Within vdW-DF3-opt2, a (1 1 0)-oriented cubic IrScLiSb surface (F-43m) (9.0-Å-thick slab) (remark: doubtful: it includes the strain energy of another functional's geometry) is found to have a specific surface energy of 1.25 J/m². a (1 0 0)-oriented orthorhombic Au₃Yb surface (Pmmn) (7.4-Å-thick slab) was studied in DFT-r2SCAN (remark: doubtful), where its average nearest-neighbor distance equals 2.934 Å, its vertical distance between the film's topmost and bottommost nuclei equals 5.011 Å and its shortest interatomic distance d_min equals 2.866 Å. Within PET-OMAD-S (machine-learned potential), a neutral S vacancy in Pd3Tl2S2 (R-3m) (28-atom cell, from the pure elements) is found to have an E_f of 2.00 eV. Within DFT-r2SCAN, a (11-20)-oriented rhombohedral MnSrF₆ surface (R-3m) (7.1-Å-thick slab) is found to have a specific surface energy of 0.24 J/m². Within DFT-r2SCAN, Br substituting for I (site 1 of 2) in CsRb2YI6 (R3) (1 in 18) is found to have a lattice parameter along the a axis of 8.992 Å, a unit-cell edge length c of 22.94 Å, a mean distance between the dopant and the closest atom of 2.791 Å and a relative variation of the volume per atom of -1.346 %. trigonal CuCo (P3m1) was studied in v2-sregTM, where its density of electronic states g(E) within roughly 0.4 eV on either side of the Fermi level equals 0.649 states/eV per atom, its spin polarisation near the Fermi level equals -51.10 % and its largest atomic spin magnetic moment equals 1.731 μ_B. Within HSE12, a (1 0 0)-oriented monoclinic Nb₂Te₃ surface (C2/m) (18.6-Å-thick slab) is found to have a work function of 4.81 eV. a (0 1 0)-oriented monoclinic SnPbSTe surface (Cm) (4.3-Å-thick slab) was studied in DFT-PBEsol, where its specific surface energy equals 0.24 J/m². A neutral Nb vacancy in Rb3NbSeTe3 (R3m) (32-atom cell) was studied in DFT-PBEsol (remark: doubtful), where its theoretical widest DOS gap near the Fermi level EF equals 0.445 eV. Within N12, a neutral Se vacancy (site 1 of 2) in Sr5SSe4 (I4/mmm) (30-atom cell) is found to have a net spin magnetisation per cell of 0.000 μ_B and a largest atomic spin magnetic moment of 0.000 μ_B. RbLi2BiCl6 (R-3) was studied in HISS, where its theoretical Eg (direct) equals 5.183 eV. Se substituting for Al in AlScO₃ perovskite (Pnma) (1/8 substitution) was studied in vdW-DF2, where its net spin magnetisation per cell equals 1 μ_B and its largest atomic spin magnetic moment equals 0.427 μ_B.